formula & symmetry & system & method & remark & result \\
\hline
Mo$_{10}$Ru$_{15}$Ir$_{14}$Zn$_{21}$ & C2/m & (001) slab & RPBE & on the second side of (001), nearest to Ru & barrier to splitting gaseous CH4 in RPBE 0.98 eV; transition-state energy for splitting CH4 in RPBE 0.98 eV; energy of CH4's fragments side by side in RPBE 0.79 eV \\
Rb4Ir4Pt4Ge3SiAs4 & C2 & (010) surface & RPBE & on the second side of (010), C next to Rb, H to Rb and Si & barrier to splitting gaseous CH4 in RPBE 1.62 eV; transition-state energy for splitting CH4 in RPBE 1.62 eV; energy of CH4's fragments side by side in RPBE 1.53 eV \\
KW$_{5}$ReAsTe$_{7}$ & P1 & (001) slab & RPBE & on the K side of (001), next to Re & barrier to splitting gaseous CH4 in RPBE 1.02 eV; transition-state energy for splitting CH4 in RPBE 1.02 eV \\
La$_{5}$Tl$_{3}$ & I4/mcm & (101) slab & RPBE & on (101), next to La & barrier to splitting gaseous CH4 in RPBE 0.93 eV; transition-state energy for splitting CH4 in RPBE 0.93 eV; energy of CH4's fragments side by side in RPBE -0.28 eV \\